DFT results

Formula	Space group	Case	Theory	Formation energy per atom [eV per atom]	observed
CrB-type TaB	-	-	DFT (PBEsol)	-0.88	-
Zr₂NiP₂	P6₃/mmc	-	r2SCAN meta-GGA	-1.42	-
MgSn₂O₅	C2/c	-	r2SCAN meta-GGA	-2.09	-
La₃Ni₄Si₄	Immm	-	r2SCAN meta-GGA	-0.76	-
NaYPd₆O₈	Pm3̄	-	r2SCAN meta-GGA	-1.28	-
CaNiAs2	P21/m	-	r2SCAN meta-GGA	-0.78	-
CuC₂H₃PO₃·H₂O	P2₁/c	-	r²SCAN+U+rVV10	-0.90	-
Mn₃Fe₅	Pmm2	-	r2SCAN meta-GGA	0.14	-
BiNbO4	Pnna	-	r2SCAN meta-GGA	-2.30	-
Mn₄Al₅	P3̄m1	spin-unpolarized	r2SCAN meta-GGA	0.06	-
CuInTe2	I-42d	-	r²SCAN+rVV10	-0.33	formation enthalpy = -107.1 kJ/mol
Mn₇(PO₄)₆	P1̄	-	r²SCAN+U	-2.37	-